DFT results

crystal  system  theory  remark  result
Σ57 (558)[1-10] symmetric tilt grain boundary in bcc Ta  -  r²SCAN  may depend on the cell's size  shortest Ta-Ta distance 2.56 Å
hcp Ru (20-21)[1-210] symmetrical tilt grain boundary containing Ta  sitting substitutionally on Ru positions, solute excess counted as 4.18 solute atoms per nm²  r²SCAN  -  shortest Ta-Ta distance 2.70 Å; shortest Ta-Ru distance 2.72 Å; Bader charge of the Ta solute 1.13 e; expansion normal to the boundary, relative to the clean one 0.09 Å